Q: What does r2SCAN+rVV10 give for a bilayer of GaSe-type GaInTe2 (Te-In-Ga-Te from the bottom) on GaSe-type GaInTe2 (Te-Ga-In-Te from the bottom) sliding from AbbA BaaB to AbbA CbbC stacking (atomic planes listed from the bottom, A/B/C for anions and a/b/c for cations) (remark: not checked against measurements)?
A: The lattice constant (fixed at the lone layer's) is 4.176 Å, the magnitude of the electrostatic potential step across a lone GaSe-type GaInTe2 layer on this lattice is 0.125 V, the interlayer binding energy (in AbbA BaaB stacking) is 14.65 meV/Å², the sliding barrier (out of AbbA BaaB stacking) is 20.39 meV per unit cell, the sliding barrier per area (out of AbbA BaaB stacking) is 1.350 meV/Å² and the sliding barrier (out of AbbA CbbC stacking) is 16.14 meV per unit cell.

Task: estimate the optB86b-vdW result for a parallel GaS bilayer along the AbbA BccB → AbbA CaaC sliding path (biaxially strained by +2%, stacking written from the bottom layer up, anion sites capitalized) (remark: not checked against measurements).
Answer: lattice constant (fixed at the lone layer's with this strain) 3.664 Å, change in the electrostatic potential step (vacuum above minus below) 20.6 mV, switchable 2D polarization (half the magnitude of the change in the vertical dipole per area) 0.091 pC/m, peak interlayer shear stress 314 MPa, 2D elastic constant C11 of one layer 75.1 N/m and 2D elastic constant C12 of one layer 14.8 N/m

Task: estimate the optB86b-vdW result for HfSSe on SnS2 with the S plane at the interface (S-Hf-Se upward), sliding from AbC AcB to AbC BaC stacking (stacking listed bottom to top, anions in uppercase, layers strained to a common in-plane lattice constant) (remark: not checked against measurements).
Answer: lattice constant 3.669 Å, change in the electrostatic potential step (vacuum above minus below) -44.7 mV and switchable 2D polarization (half the magnitude of the change in the vertical dipole per area) 0.198 pC/m

Q: What does optB86b-vdW give for a bilayer of BiTeI (Te-Bi-I from the bottom) on BiTeI (I-Bi-Te from the bottom) sliding from AcB CbA to AcB AcB stacking (atomic planes listed from the bottom, A/B/C for anions and a/b/c for cations) (remark: not checked against measurements)?
A: The lattice constant (fixed at the lone layer's) is 4.341 Å.

Q: What does rev-vdW-DF2 give for a bilayer of SnSSe (S-Sn-Se from the bottom) on SnSSe (Se-Sn-S from the bottom) sliding from AcB CaB to AcB AbC stacking (atomic planes listed from the bottom, A/B/C for anions and a/b/c for cations) (remark: not checked against measurements)?
A: The lattice constant (fixed at the lone layer's) is 3.758 Å, the change in the electrostatic potential step (vacuum above minus below) is 75.1 mV, the switchable 2D polarization (half the magnitude of the change in the vertical dipole per area) is 0.332 pC/m, the 2D elastic constant C11 of one layer is 66.6 N/m and the 2D elastic constant C12 of one layer is 16.1 N/m.

Task: estimate the r2SCAN+rVV10 result for an α-In2Se3-type monolayer of Ga2S2Se (S-Ga-Se-Ga-S from the bottom) (polar start, lower cation fourfold and upper cation sixfold coordinated, relaxed).
Answer: lattice constant 3.642 Å

Task: estimate the rev-vdW-DF2 result for ZrSSe on HfSe2 with the S plane at the interface (S-Zr-Se upward), sliding from AbC AcB to AbC BaC stacking (stacking listed bottom to top, anions in uppercase, layers strained to a common in-plane lattice constant) (remark: not checked against measurements).
Answer: lattice constant 3.723 Å, change in the electrostatic potential step (vacuum above minus below) -96.9 mV and switchable 2D polarization (half the magnitude of the change in the vertical dipole per area) 0.429 pC/m

Q: What does LDA give for single-layer CuLaP2S6 with the CuInP2S6 structure (P down, relaxed from a polar starting geometry) (remark: not checked against measurements; another form is lower than the polar one)?
A: The lattice constant is 6.154 Å, the thickness between its outer atomic planes is 3.31 Å, the out-of-plane 2D polarization (positive upward) is -1.86 pC/m and the electrostatic potential step (vacuum above minus below) is -0.210 V.

Task: estimate the r2SCAN+rVV10 result for a sliding parallel H-WTe2 bilayer (initial stacking AbA BcB, final stacking AbA CaC) (atomic planes listed from the bottom, A/B/C for anions and a/b/c for cations).
Answer: lattice constant (fixed at the lone layer's) 3.541 Å